formula & symmetry & system & functional & remark & result \\
\hline
cubic MgZnY4O8 & F-43m, no. 216 & - & r²SCAN+D3(BJ) & - & theoretical band gap 3.76 eV \\
tetragonal ZrTi2CuCd2 & I4/mmm, no. 139 & - & DFT-PBEsol & - & net magnetic moment 0.12 μB/atom \\
trigonal Ta3Mo3Al2C4 & P3m1, no. 156 & - & DFT (r2SCAN) & - & density of states within about 0.4 eV of the Fermi level 0.566 states/eV per atom \\
YCoF6 & R-3 & - & MACE-MPA-0 (machine-learned potential) & without LO-TO splitting & highest zone-center phonon frequency 517 cm-1 \\
CdPb3Se3Te & R3m & - & hybrid DFT (HSE06) & - & volume 32.8 Å³/atom \\
cubic RuSn & Pm-3m, no. 221 & - & CHGNet 0.3.0 (machine-learned potential) & - & volume 17.0 Å³/atom \\
TiWCAs & P-6m2 & - & hybrid DFT (HSE06) & - & density of states within about 0.2 eV of the Fermi level 0.312 states/eV per atom \\
Zr4AlGe & I422 & - & r²SCAN+SOC & - & formation energy -0.61 eV/atom \\
triclinic LiS & P-1, no. 2 & - & DFT-PBEsol & without LO-TO splitting & highest zone-center phonon frequency 436 cm-1 \\
tetragonal Mg5Y3 & I4/mmm, no. 139 & - & AM05 & doubtful: it includes the strain energy of another functional's geometry & formation energy -0.08 eV/atom \\
orthorhombic GeSi5 & Imm2, no. 44 & uniaxial strain ε = -2.25% along [010] & PET-MAD-S 1.6 (machine-learned potential) & - & volume 20.3 Å³/atom \\
Ga4BP5 & I-4m2 & - & DFT-PBEsol & - & elastic constant C13 66.17 GPa; elastic constant C33 164.9 GPa; elastic constant C44 74.13 GPa; Poisson's ratio (Hill average) 0.240; Vickers hardness (empirical estimate) 9.141 GPa; longitudinal speed of sound in a polycrystal 6.603 km/s \\
Cs3Cd2Cl7 & I4/mmm & - & r²SCAN+rVV10 & - & volume 31.0 Å³/atom \\
monoclinic Ga2AlP2As & Cm, no. 8 & - & DFT (r2SCAN) & - & hole mass (harmonic mean over directions) 0.233 m_e \\
monoclinic Na7LiS4 & Pm, no. 6 & - & DFT-PBEsol & - & longitudinal speed of sound in a polycrystal 5.099 km/s; transverse speed of sound in a polycrystal 2.805 km/s; elastic Debye temperature 342.8 K \\
rhombohedral Ga7P3As3Sb & R3m, no. 160 & - & DFT (LDA) & doubtful: it includes the strain energy of another functional's geometry & formation energy -0.29 eV/atom \\